Simulation summary

* ordered InAs0.6Sb0.4 (space group I-4m2, tetragonal), (100) slab, 8.9 Å thick layer: DFT (PBEsol) EA 4.02 eV
* orthorhombic magnesium silicon nitride (space group Pna21, orthorhombic), (100) slab, 7.9 Å thick layer: DFT (PBEsol) EA 2.64 eV
* ordered Ge0.75Si0.25 (space group P63mc, hexagonal), (10-10) slab, film thickness: 13.9 Å, termination: H: r2SCAN+rVV10 EA 3.70 eV
* HfTiO4 (space group I-4m2), (100) surface, 7.8 Å film: HSEsol EA 3.39 eV
* InBP2 (space group R3m), (11-20) surface, 5.5 Å film: DFT (PBE) EA 4.13 eV
* BiSbS3 (space group Cm), sheet, 1 layer: PBE+D4 (remark: doubtful) EA 5.07 eV
* ferroelectric orthorhombic hafnium oxide, (100) slab, 7.9 Å thick layer: HSE06@PBE EA 2.46 eV; vs experimental value: HfO2 (phase not stated): electron affinity 2.7 eV
* GeSiCSn (space group P3m1, trigonal), (11-20) slab, 7.5 Å thick layer: DFT (PBE) EA 4.39 eV
* AgCuO (space group P4322), (100) surface, 8.8 Å film: HSEsol EA 5.56 eV
* SnAg2BaSe4 (space group I222, orthorhombic), (001) slab, 12.9 Å thick layer: r2SCAN meta-GGA EA 4.09 eV
* ordered Ge0.5Si0.5O2 (space group Cmmm, orthorhombic), (100) slab, 9.2 Å thick layer: r2SCAN+D3(BJ)-ATM EA 4.71 eV
* hafnium oxysulfide (space group P213, cubic), (001) slab, 11.3 Å thick layer: DFT (PBEsol) EA 2.92 eV
* Ga3In2Sb5 (space group R3m), (11-20) surface, 4.4 Å film: DFT-LDA EA 3.86 eV
* ordered PbS0.25Se0.75 (space group P4/mmm, tetragonal), (110) slab, 9.1 Å thick layer: r2SCAN+rVV10 EA 3.56 eV
* elpasolite cesium sodium indium chloride, (110) slab, 11.1 Å thick layer: PBEsol+D3 EA 3.86 eV
* ferroelectric sodium nitrite, (110) slab, 5.9 Å thick layer: DFT (PBEsol) EA 2.98 eV
* AlAgLi2N2 (space group Pmn21, orthorhombic), (100) slab, 4.8 Å thick layer: DFT-LDA (remark: doubtful: the cells may differ in a second way, such as a distortion that only some of them made, so their differences needn't come from the stated change) EA 2.98 eV
* boron nitride, nanosheet: r2SCAN meta-GGA EA 0.80 eV
* zinc-blende AlAs (space group F-43m), (110) surface, 8.1 Å film: DFT-LDA EA 4.50 eV; vs experimental value: AlAs (zincblende, F-43m): electron affinity 3.5 eV (298 K)
* La4N2S3 (space group Pnnm, orthorhombic), (100) slab, 6.8 Å thick layer: DFT (PBE) EA 3.19 eV
* Ba2PtH6 (space group Cmce), (110) surface, 8.2 Å film: r2SCAN meta-GGA EA 1.49 eV
* ordered ZnSe0.5Te0.5 (space group P3m1, trigonal), (11-20) slab, 8.4 Å thick layer: DFT (PBE) EA 3.70 eV
* In2S3 (space group R-3c), (0001) surface, 5.9 Å film: PBE+D3(BJ) EA 4.61 eV
* InSc5N6 (space group C2/m, monoclinic), (010) slab, 9.7 Å thick layer: DFT (PBE) EA 2.90 eV